Calculated properties

When IrCoMnTa (#47) is calculated with r²SCAN + spin-orbit coupling, the Ir orbital moment for magnetization along the a axis is 0.028 μ_B.

We ran r²SCAN + spin-orbit coupling on Fe2YSi3 (#63) and found that its Fe orbital moment for magnetization along the a axis is 0.039 μ_B and its orbital magnetic moment of iron with spins along the b axis is 0.037 μ_B.

When NiCo3Sc2 (#166) is calculated with r²SCAN + spin-orbit coupling, the Sc orbital moment for magnetization along the a axis is -0.011 μ_B.

We ran r²SCAN + spin-orbit coupling on V3Ti (#63) and found that its orbital moment μL of Ti with magnetisation parallel to [2 −1 0] is -0.006 μ_B.

When ZrMnTe3 (#11) is calculated with r²SCAN + spin-orbit coupling, the Mn orbital moment for magnetization along [0.16 0 1] is 0.034 μ_B and the orbital magnetic moment of manganese with spins along the b axis is 0.027 μ_B.

When Rh6CrV (#187) is calculated with r²SCAN + spin-orbit coupling, the μ_orb of Cr (spins ∥ c) is 0.008 μ_B and the Cr orbital moment for magnetization along the a axis is 0.011 μ_B.

When Hf4MnRu3 (P4/mmm) is calculated with r²SCAN + spin-orbit coupling, the μ_orb of Mn (spins ∥ c) is 0.020 μ_B.

When FeLa3C4 (#12) is calculated with r²SCAN + spin-orbit coupling, the Fe orbital moment for magnetization along [−0.27 0 1] is 0.050 μ_B and the orbital magnetic moment of iron with spins along the b axis is 0.017 μ_B.